{"formula": "Mg6AgIn", "sg": "P-6m2", "xc": "r2SCAN", "Ag-site V_zz [×10²¹ V/m²]": -0.64, "Ag quadrupolar asymmetry parameter η_Q": 0.00, "In-site V_zz [×10²¹ V/m²]": -1.66, "In quadrupolar asymmetry parameter η_Q": 0.00, "absolute value of the nuclear quadrupole coupling constant of indium [MHz]": 31.1, "highest pure quadrupole resonance frequency of indium [MHz]": 5.18}